Computed values

| crystal | space group | system | functional | remark | result |
|---|---|---|---|---|---|
| HfO2 (hafnium oxide) | #29 | (H_i + Sr_Hf) complex, lowest-energy configuration for each charge state | r²SCAN | not checked against measurements | relaxation volume for q = -1, EF at the VBM 15.1 Å³; defect relaxation volume in charge state -1 at EF = E_CBM 13.3 Å³; gradient of formation energy against tensile biaxial strain, (001) plane, charge -1, p-type limit (EF at VBM) -273 meV/%; dE_f/dε (uniaxial stress ∥ [100], tensile ε > 0, q = -1, EF = E_VBM) -60 meV/% |
| the reaction Ti(cyclo[CCHCHCHCHCH])(C6H6)* → Ti(C6H6)* + cyclo[CCHCHCHCHCH]* on Si/Ti-terminated Ti5Si3(0001) | - | - | RPBE//rev-vdW-DF2 | the program warned about an electronic state; a much lower path may exist | activation barrier relative to the adsorbed reactant 1.00 eV |
| gallium zinc oxide (amorphous, 1 Ga per 5 Zn) | - | O atom (neighbours Ga at 1.80 Å (which has 3 O), Zn at 2.06 Å (4 O), Zn at 2.11 Å (4 O), Zn at 2.16 Å (4 O); 2.41 Å from the defect) at an O vacancy (charge +2; the missing O was bonded to 2 Ga and 1 Zn; nearest metals Ga at 1.9 Å, Zn at 2.2 Å, Zn at 3.3 Å, Zn at 3.5 Å and Zn at 3.5 Å) | r2SCAN with half a core hole | such values missed their lab check; a learned potential made the glass; includes a lasting rearrangement of the glass | chemical shift of the O K absorption edge onset vs. the same atom with the defect absent -0.94 eV; centre-of-gravity shift of the O K-edge absorption spectrum with respect to the same atom in the defect-free cell -0.17 eV |
| Rh | Fm-3m | cleavage through a sheet of Te on Rh sites in the (111) plane, 4.0 Te per nm² or 1 per 4 primitive cells of the plane, neutral cell, cut between atomic planes 2.19 Å apart | r2SCAN+rVV10 on r2SCAN geometries | not checked against measurements | relaxed work of separation W_sep (both surfaces combined) 4.03 J/m^2 |